{"formula": "Cs2S5O16", "sg": "P21", "xc": "r2SCAN", "bulk modulus divided by modulus of rigidity": 2.32, "longitudinal wave speed cL [km s⁻¹]": 2.69, "transverse elastic wave velocity vt [km s⁻¹]": 1.41, "mean sound velocity vm [km s⁻¹]": 1.58, "TD [K]": 184, "minimal lattice thermal conductivity (k_min) [W m-1 K-1]": 0.47}
{"formula": "SnGaMn4C2", "sg": "P-6m2, No. 187", "xc": "r2SCAN", "DOS at EF with SOC [per eV per atom]": 0.45}
{"formula": "Sc2Te3 (scandium sesquitelluride)", "sg": "C2/m, No. 12", "xc": "r2SCAN+rVV10 shifted to the HSE06 gap", "computed onset energy in excess of the band gap Eg [eV]": 1.03, "photon energy at which the direct absorption coefficient reaches 10 μm⁻¹ [eV]": 1.93, "direct-transition absorption coefficient α(589 nm) [per μm]": 18, "ideal solar cell efficiency for a 0.5 μm thick absorber with direct absorption only [%]": 6.5}
{"formula": "ZrMnI6", "sg": "P-31c, No. 163", "xc": "r2SCAN+U+rVV10", "magnetization M [Bohr magnetons per atom]": 0.00}